DFT results

formula; space group; system; functional; strain component in the direction normal to (0001) [%]
Hf2N2Se; P63/mmc; -0.75% biaxial strain in the (0001) plane; HSE06; 0.528
TiAs; No. 187; -1% (0001) biaxial strain; r²SCAN; 0.638
TaPt2SSe5; P3m1; +0.8% biaxial strain in the (0001) plane; r2SCAN+D3(BJ); -1.128
NaLuS2; R-3m; +3% biaxial strain in the (0001) plane; r²SCAN; -1.900
Ca2AsPS6; No. 146; -0.5% (0001) biaxial strain; HSE06+D3; 0.234
ZrHfS3Te; No. 156; +0.5% (0001) biaxial strain; r2SCAN+rVV10; -0.328
InGaZnO4; No. 160; +2% (0001) biaxial strain; r²SCAN; -1.915
CSi3; No. 187; +2.25% (0001) biaxial strain; r²SCAN; -0.628